Simulation summary

cubic Bi8Co7Zr8 in F-43m / r²SCAN / mass density: 9.94 g/cc / decomposition energy ΔE_d (compound minus competing phases): 43 meV per atom / E_coh per atom: 4.59 eV/atom / density of states at the Fermi energy: 0.34 per eV per atom
monoclinic BeBiB3O7 in Pc / HSE / average volume per atom: 8.5 Å³ per atom